orthorhombic Cu3SbSe3 (Pnma, #62) by an optimally tuned hybrid (PBE-based) -> tuned short-range Hartree–Fock exchange fraction 26.0 %, spatial spread of the Wannier orbital on which the hybrid functional is tuned 0.61 Å²
monoclinic ZrS3 (zirconium sulfide) (P2_1/m, #11) by an optimally tuned hybrid (PBE-based) -> tuned short-range Hartree–Fock exchange fraction 24.1 %, spatial spread of the Wannier orbital on which the hybrid functional is tuned 2.38 Å²
kesterite Cu2ZnSiTe4 by an optimally tuned hybrid (PBE-based) -> tuned short-range Hartree–Fock exchange fraction 31.0 %, spatial spread of the Wannier orbital on which the hybrid functional is tuned 3.13 Å²
tetragonal Ba2CuScO4 (barium copper scandium oxide) (P4/mmm, #123) by an optimally tuned hybrid (PBE-based) -> tuned short-range Hartree–Fock exchange fraction 23.9 %, spatial spread of the Wannier orbital on which the hybrid functional is tuned 2.21 Å²
rhombohedral Sc3RhO6 (scandium rhodium oxide) (R-3, #148) by an optimally tuned hybrid (PBE-based) -> tuned short-range Hartree–Fock exchange fraction 19.2 %, spatial spread of the Wannier orbital on which the hybrid functional is tuned 2.92 Å²
pyrite-type ZnSe2 (Pa-3, #205) by an optimally tuned hybrid (PBE-based) -> tuned short-range Hartree–Fock exchange fraction 27.0 %, spatial spread of the Wannier orbital on which the hybrid functional is tuned 3.11 Å²
orthorhombic SrPbTi2O6 (strontium lead titanium oxide) (Amm2, #38) by an optimally tuned hybrid (PBE-based) -> tuned short-range Hartree–Fock exchange fraction 19.5 %, spatial spread of the Wannier orbital on which the hybrid functional is tuned 2.30 Å²
tetragonal Cu2InAlTe4 (copper indium aluminum telluride) (I-4, #82) by an optimally tuned hybrid (PBE-based) -> tuned short-range Hartree–Fock exchange fraction 31.6 %, spatial spread of the Wannier orbital on which the hybrid functional is tuned 3.21 Å²
orthorhombic PaSbO5 (Pmma, #51) by an optimally tuned hybrid (PBE-based) -> tuned short-range Hartree–Fock exchange fraction 27.3 %, spatial spread of the Wannier orbital on which the hybrid functional is tuned 0.86 Å²
orthorhombic K2CuNbSe4 (potassium copper niobium selenide) (Fddd, #70) by an optimally tuned hybrid (PBE-based) -> tuned short-range Hartree–Fock exchange fraction 29.7 %, spatial spread of the Wannier orbital on which the hybrid functional is tuned 2.55 Å²
monoclinic HfO2 (P2_1/c, #14) by an optimally tuned hybrid (PBE-based) -> tuned short-range Hartree–Fock exchange fraction 26.7 %, spatial spread of the Wannier orbital on which the hybrid functional is tuned 1.07 Å²
cubic Bi4Si3O12 (I-43d, #220) by an optimally tuned hybrid (PBE-based) -> tuned short-range Hartree–Fock exchange fraction 27.6 %, spatial spread of the Wannier orbital on which the hybrid functional is tuned 0.99 Å²